(101) face of α-cristobalite (SiO2) bearing 4.9 single silanols (≡Si–OH) per square nanometre, reaction O-B(OMe)2* + H2O → O-B(OH)(OMe)* + MeOH (co-reactant's ligand exchange; following O-H* + B(OMe)3 → O-B(OMe)2* + MeOH; the grafted B is bonded to one O of the surface), in-plane supercell area of 1.63 nm²
functional: transition-state theory on HSE06-D3(BJ)//r2SCAN+rVV10 with a CCSD(T) cluster correction
remark: r2SCAN+rVV10 missed its lab check on barriers; a higher saddle may lie on the way; the products lie above the transition state
log10 of the rate constant (s⁻¹) for reaction from the adsorbed state at 300 °C: 3.8
log10 of the rate constant (s⁻¹) for reaction from the adsorbed state at 400 °C: 4.9